First-principles data

crystal	space group	method	volume [Å³/atom]
Cd3HgTe4	Pmm2	PET-MAD-S 1.6 (machine-learned potential)	35.3
tetragonal Nb₂S	P4/nmm, no. 129	rev-vdW-DF2	17.0
rhombohedral SrMgCuGa	R3m, no. 160	MACE-MPA-0 (machine-learned potential)	25.2
Mg2AgAlSe4	I-42m	PBEsol	25.1
rhombohedral Mg₂PI	R3m, no. 160	r2SCAN	25.5
orthorhombic ordered BaHf₀.₅Ti₀.₅RhAs₂	C222, no. 21	PET-OMAD-S (machine-learned potential)	22.0
orthorhombic ordered Cd₀.₅Hg₀.₅Se₀.₂₅Te₀.₇₅	Pmm2, no. 25	HSE06	33.7
CaY3Pt4Cd2	C2	GAM	23.1
trigonal ScAgS₂	P3m1, no. 156	PET-OMat-S (machine-learned potential)	21.1
monoclinic ordered AuInSe₁.₅S₀.₅	Pm, no. 6	HSE06+D3	27.4
rhombohedral LuZnAsO	R3̄m, no. 166	r2SCAN+D3(BJ)	16.4
orthorhombic Sc₂Ru₂Al	Immm, no. 71	HSE06	17.5